r2SCAN ΔSCF on r2SCAN+rVV10 geometries gives a C atom (bonded to 3 H and C; C-C 1.54 Å; one of 2 alike) of intact adsorbed AlEt3 on fluorinated m-HfO₂(-111) at a coverage of 18.3 F atoms nm⁻² (surface coverage 0.76 nm⁻²) (remark: not checked against measurements; the surface is metastable, as it has a lower form; partly dissociated, with a bond stretched by over 18%; a bond of the surface opens) a ΔBE(C 1s) vs. C bonded to 3 H and C in AlEt3(g) of -0.04 eV, a ΔE_IS(C 1s) vs. C bonded to 3 H and C in gaseous AlEt3 of 0.85 eV and a ΔBE_final(C 1s) vs. C bonded to 3 H and C in gas-phase TEAL of -0.89 eV. HSE06 ΔSCF gives a C atom (bonded to 1 H at 1.10 Å and 3 Si at 1.86 to 1.87 Å; bonded to the added H; 1.0 Å into the 4H-SiC from the interface at the Si face (0001) of 4H-SiC) at a Si vacancy with added 2 H (charge 0; 3.0 Å into the 4H-SiC from the interface at the Si face (0001) of 4H-SiC) in a stack of SiO₂/4H-SiC (polar faces) (remark: atoms' shifts narrowly missed their lab check; one small model of the interface) a C 1s binding energy shift with respect to the average in the interior of defect-free 4H-SiC of 0.34 eV. PBEsol ΔSCF on r2SCAN+rVV10 geometries predicts that a C atom (bonded to 3 F and C; C-F 1.32 to 1.41 Å, C-C 1.50 Å) of intact adsorbed hexafluoroacetylacetone (enol) on beta-Ga₂O₃ (010) (clean surface) (surface coverage 0.73 nm⁻²) (remark: not checked against measurements; the surface is metastable, as it has a lower form; at best metastable, as a reacted form is lower; a bond of the surface opens; less sure, as electrons probably drifted into a level that the hole pulls down) has a C 1s binding energy shift relative to gas-phase Hhfac (C bonded to 3 F and C, at 1.34, 1.34, 1.34 and 1.52 Å from its heavy neighbors) of -0.57 eV. HSE06 ΔSCF on r2SCAN geometries predicts that Al on C's site next to Mg on C's site in C in Fd-3m (charge -1, atom: C with 3 C at 1.51 to 1.52 Å and 1 Al at 1.87 Å, 1.9 Å from the defect) (remark: such values missed their lab check; one k-point can split like atoms by about 0.3 eV) has a C 1s core-level shift (CLS) referenced to the ideal bulk crystal of -3.29 eV. r2SCAN ΔSCF on r2SCAN+rVV10 geometries gives a C atom (bonded to 3 F and C; C-F 1.33 to 1.37 Å, C-C 1.53 Å) of intact adsorbed hexafluoroacetylacetone (enol) on clean MgO(100) slab (surface coverage 0.71 nm⁻²) (remark: not checked against measurements; at best metastable, as a reacted form is lower; a bond of the surface opens; less sure, as electrons probably drifted into a level that the hole pulls down) a C 1s binding energy shift relative to gas-phase Hhfac (C bonded to 3 F and C, at 1.34, 1.34, 1.34 and 1.52 Å from its heavy neighbors) of -2.55 eV and a final-state (screening) part of the C 1s shift (relative to C bonded to 3 F and C in gaseous Hhfac, 1.34, 1.34, 1.34 and 1.52 Å from its heavy neighbours) of -1.01 eV. PBEsol ΔSCF on r2SCAN+rVV10 geometries predicts that a C atom (in C2H6N; bonded to 3 H and N; C-N 1.47 Å) of the adsorbed product of the step Hf(NMe2)4 → Hf(NMe2)3* + NMe2* on bare AlN(10-10) (coverage 1.08 per nm²) (remark: not checked against measurements; the product may have lower forms) has a carbon 1s core-electron binding-energy shift relative to C bonded to 3 H and N in gaseous Hf(NMe2)4, averaged over 8 such atoms of -0.93 eV. RPBE ΔSCF on r2SCAN+rVV10 geometries predicts that a C atom (in C6H18N3Ti; bonded to 3 H and N; one of 6 alike) of the adsorbed product of the step Ti(NMe2)4 → Ti(NMe2)3* + NMe2* on W(110) (clean surface) (surface coverage 0.88 nm⁻²) (remark: not checked against measurements; the product may have lower forms) has a core-level C 1s binding-energy shift (relative to C bonded to 3 H and N in gaseous Ti(NMe2)4, a mean over 8 such atoms, after adding the adsorbate-free surface's work function) of -0.81 eV. all-electron r2SCAN ΔSCF on r2SCAN+rVV10 geometries predicts that a C atom (bonded to 3 H and C; one of 2 alike) of gaseous isobutene (isolated molecule) has a C 1s core-level shift with respect to C bound to 4 H atoms in gaseous CH₄ of -0.14 eV.